Computed values

r2SCAN run on tetragonal PdNiSn4 [P4/mmm], under 4 GPa pressure finished: volumetric strain = -3.974 %
r2SCAN run on tetragonal Hf2TiSiO8 [I-4m2], under 3 GPa pressure finished: volumetric strain = -1.302 %
r2SCAN run on tetragonal Mg2SnSiN4 [I-42m], under 20 GPa pressure finished: volumetric strain = -9.367 %
r2SCAN run on rhombohedral ordered Si0.5Ge0.25Sn0.25 [R3m], under 2 GPa pressure finished: volumetric strain = -2.590 %
r2SCAN run on Mg2Zn3O5 [I-4m2], at 1.5 GPa finished: volumetric strain = -1.035 %
r2SCAN run on rhombohedral In5NP2As2 [R3m], under 1 GPa pressure finished: volumetric strain = -1.405 %
r2SCAN run on rhombohedral BaMg2As2O8 [R-3], under 4.5 GPa pressure finished: volumetric strain = -6.714 %
r2SCAN run on rhombohedral zinc silicon diarsenide [R3m], under 1.5 GPa pressure finished: volumetric strain = -2.016 %